{"compound": "high-pressure clinoenstatite (magnesium metasilicate)", "space_group": "C2/c", "system": "H atom occupying an O lattice site (H(O)) (4-fold site), 1/24 substitution", "method": "DFT-PBEsol", "substitution energy [eV]": 7.22}
{"compound": "KGa3", "space_group": "F222", "system": "Al substituting for Ga (5-fold site), 1 in 18", "method": "DFT (LDA)", "remark": "doubtful: it includes the strain energy of another functional's geometry", "substitution energy [eV]": 0.25}
{"compound": "α-cristobalite GeO2", "space_group": "P41212", "system": "Pt substituting for Ge, 1 in 8", "method": "N12", "remark": "doubtful: it includes the strain energy of another functional's geometry", "substitution energy [eV]": 6.34}
{"compound": "Ti5Co3", "space_group": "P4/mmm", "system": "Pd substituting for Co (13-fold site), 1 in 12", "method": "DFT-PBEsol", "substitution energy [eV]": 0.01}
{"compound": "Ag3Cu2", "space_group": "R-3m", "system": "Pb atom occupying an Ag lattice site (Pb(Ag)) (next to 12 Ag), 1/21 substitution", "method": "DFT-r2SCAN", "remark": "doubtful", "substitution energy [eV]": 0.61}
{"compound": "ZnAl2O4 spinel", "space_group": "Fd-3m", "system": "H substituting for O, 1 in 16", "method": "DFT (LDA)", "remark": "doubtful: it includes the strain energy of another functional's geometry", "substitution energy [eV]": 7.46}
{"compound": "hcp iron", "space_group": "P6_3/mmc", "system": "substitutional Ir (Ir(Fe)), 1/36 substitution", "method": "optPBE-vdW", "remark": "doubtful: it includes the strain energy of another functional's geometry", "substitution energy [eV]": -0.11}
{"compound": "GeSi11", "space_group": "R3", "system": "Sn substituting for Ge, 1 in 4", "method": "DFT (LDA)", "remark": "doubtful: it includes the strain energy of another functional's geometry", "substitution energy [eV]": 0.45}